Computed values

Task: estimate the rev-vdW-DF2 result for the surface reaction C5H4(C2H5)* → cyclo[C(CH2CH2)CHCHCHCH]* + H* on the (100) facet of Ir.
Answer: C-H distance in the transition state (breaking bond) 1.44 Å, magnitude of the transition state's imaginary frequency (rigid slab) 816 cm-1, net Bader charge on the adsorbate in the transition state -0.11 e and zero-point correction to the forward barrier -0.15 eV

Q: What does rev-vdW-DF2 give for the reaction Co(tmeda)Cl2* → Co(CH3N(CH2)CH2CH2N(CH3)CH3)Cl2* + H* on Si-terminated CoSi2(111) precovered with 8.1 H per nm² (1.49 nm² cell, tmeda: tetramethylethylenediamine) (remark: the layer has a lower arrangement that the search missed; the barrier may be far too high, as the path may not begin at the reactant's lowest pose)?
A: The C-H distance in the transition state (breaking bond) is 1.76 Å, the magnitude of the transition state's imaginary frequency (rigid slab) is 438 cm-1, the net Bader charge on the adsorbate in the transition state is -0.60 e and the zero-point correction to the forward barrier is -0.22 eV.

Q: What does rev-vdW-DF2 give for the reaction Ru(Me-amd)2(CO)2* → Ru(CH3NC(CH3)NCH2)(Me-amd)(CO)2* + H* on Al/Ru-terminated RuAl(110) (Me-amd: N,N'-dimethylacetamidinate)?
A: The C-H distance in the transition state (breaking bond) is 1.46 Å, the magnitude of the transition state's imaginary frequency (rigid slab) is 852 cm-1, the net Bader charge on the adsorbate in the transition state is -1.89 e and the zero-point correction to the forward barrier is -0.15 eV.

Q: What does rev-vdW-DF2 give for the reaction Mo((CH3)3CN)2Cl2* → Mo(CH3C(CH2)(CH3)N)((CH3)3CN)Cl2* + H* on Mo(110) precovered with 11.4 H per nm² (cell cross-section 1.75 nm^2)?
A: The C-H distance in the transition state (breaking bond) is 1.57 Å, the magnitude of the transition state's imaginary frequency (rigid slab) is 947 cm-1, the net Bader charge on the adsorbate in the transition state is -1.80 e and the zero-point correction to the forward barrier is -0.17 eV.

Q: What does rev-vdW-DF2 give for Rh(Me-amd)(CO)2* → Rh(CH3NC(CH3)NCH2)(CO)2* + H* over Rh(111) at 10.2 preadsorbed Si per nm² (1.57 nm² cell, Me-amd: N,N'-dimethylacetamidinate)?
A: The C-H distance in the transition state (breaking bond) is 1.83 Å, the magnitude of the transition state's imaginary frequency (rigid slab) is 684 cm-1, the net Bader charge on the adsorbate in the transition state is -1.15 e and the zero-point correction to the forward barrier is -0.18 eV.

Q: What does rev-vdW-DF2 give for the reaction CH3OH* → CH2OH* + H* on Ru(0001) precovered with 2.9 tmm per nm² (1.02 nm² cell, tmm: trimethylenemethane)?
A: The C-H distance in the transition state (breaking bond) is 1.46 Å, the magnitude of the transition state's imaginary frequency (rigid slab) is 945 cm-1, the net Bader charge on the adsorbate in the transition state is -0.19 e and the zero-point correction to the forward barrier is -0.15 eV.